Computed values

Calculations on tetragonal MgZnO2 (space group P4/nmm) with r2SCAN yield a density of 5.31 g/cm3, a formation energy ΔEcp relative to the most competing phases of 51 meV atom⁻¹ and a cohesive energy of the solid of 4.47 eV per atom.

Calculations on CsAg2VSeS3 (space group C2) with r²SCAN+rVV10 yield a density of 4.39 g/cm3 and a cohesive energy of the solid of 3.79 eV per atom.

Calculations on monoclinic Pb2U3O11 (space group Cm) with r2SCAN yield a density of 8.36 g/cm3, a formation energy ΔEcp relative to the most competing phases of -5 meV atom⁻¹ and a cohesive energy of the solid of 6.15 eV per atom.

With r2SCAN, we obtain for tetragonal HfGa2Al (space group I-4m2) a density of 8.51 g/cm3, a formation energy ΔEcp relative to the most competing phases of -14 meV atom⁻¹, a cohesive energy of the solid of 4.35 eV per atom and a DOS at the Fermi level of 0.25 per eV per atom.